Simulation summary

crystal & space group & system & functional & remark & result \\
\hline
BiY$_{4}$P$_{3}$S$_{4}$ & No. 121 & - & r2SCAN & doubtful: the cell and its end members may not have kept one structure & alloy formation enthalpy from the P4/nmm parent compounds YBiS and YPS 4.544 meV per atom \\
ZnMg$_{5}$ & No. 155 & - & HSE03 & doubtful & density of states within about 0.4 eV of the Fermi energy 0.294 states/eV per atom \\
Al$_{7}$Cu & No. 1 & $\mathrm{V_{Al}}^{0}$ (next to 10 Al and 2 Cu), in the aluminum-rich limit, using a cell of 32 atoms & r2SCAN & - & E$_{form}$ 0.80 eV \\
Ga$_{2}$Mo$_{3}$TiC$_{2}$ (11-20) & No. 156 & d$_{slab}$ = 7.6 Å & PBEsol & - & density of states within about 0.2 eV of the Fermi energy 0.670 states/eV per atom \\
ordered Cd$_{0.75}$Hg$_{0.25}$Se$_{0.5}$Te$_{0.5}$ & No. 6 & - & r2SCAN & - & computed HOMO-LUMO energy gap ΔE$_{HL}$ 0.130 eV \\
LaO$_{2}$ (0 1 0) & No. 71 & d$_{slab}$ = 13.2 Å & HSE06 & - & computed energy gap 4.68 eV \\
ZnPt$_{3}$Ca$_{2}$ & No. 166 & $\mathrm{V_{Zn}}^{0}$, 24-atom cell, μ$_{i}$ = μ$_{i}$(pure element) & MACE-MPA-0 (machine-learned potential) & - & E$_{form}$ 1.54 eV \\
ZnSnSbBi & - & slab model of the (11-20) surface, ~9 Å thick, indexed on the ordered crystal's axes & r2SCAN & - & density of states within about 0.2 eV of the Fermi energy 0.096 states/eV per atom \\
ordered SnS$_{1.25}$Se$_{0.25}$Te$_{0.5}$ & No. 6 & $\mathrm{O_{S}}$ (site 3 of 5), substituted fraction x = 1/10 & rev-vdW-DF2 & - & density of states within about 0.4 eV of the Fermi energy 0.246 states/eV per atom \\
scheelite-type ZrSiO$_{4}$ & - & $\mathrm{K_{Zr}}$, substituted fraction x = 1/4 & HSE06 & doubtful: it includes the strain energy of another functional's geometry & substitution energy 14.41 eV \\
CuAsSe$_{2}$ (1 0 0) & No. 33 & d$_{slab}$ = 7.6 Å & PBEsol & - & surface energy σ 0.14 J/m² \\
Co$_{3}$MoSi$_{3}$Ge & No. 1 & - & r2SCAN & - & formation energy per atom -0.21 eV atom⁻¹ \\
CuSr (11-20) & No. 166 & d$_{slab}$ = 8.5 Å & optB88-vdW & - & computed energy gap 0.00 eV \\
NaO (11-20) & No. 194 & d$_{slab}$ = 3.7 Å & r2SCAN & doubtful: two programs disagree under PBEsol & electron affinity χ 0.79 eV \\
Pd$_{4}$PtMg & No. 65 & - & HSE06 & doubtful: it includes the strain energy of another functional's geometry & formation energy per atom -0.44 eV atom⁻¹ \\
Ga$_{2}$AuPt & No. 26 & - & r2SCAN & - & volume per atom 16.7 A^3/atom \\